## Hg₅SSeTe₃ (space group R3m), uniaxial strain ∥ [0001]: -2%
r2SCAN meta-GGA results
lattice constant a: 4.536 Å
lattice constant c: 54.08 Å
density: 7.739 g/cm³
mean distance to the nearest neighbour: 2.704 Å
shortest distance from S to its first shell of neighbours: 2.550 Å
longest distance from S to its first shell of neighbours: 2.690 Å

## ZnLa₂Ca₂ (space group Cmcm)
r2SCAN meta-GGA results
computed band gap: 0.00 eV